Calculated properties

formula	case	theory	remark	E_b,F (positive if bound) w.r.t. interstitial F 5.1 Å into GaN at E_F = E_V(GaN) [eV]
nitrogen dangling bond with three Ga neighbours plus an added F atom, near the interface of an Al2O3 on GaN(0001) stack	Al2O3/GaN interface 2, nitrogen-polar (000-1) orientation of the GaN, 1.2 Å into the GaN	r2SCAN	one site in one model; the site was built around H, so may be tight; a lower structure may be missing; not checked against measurements	2.80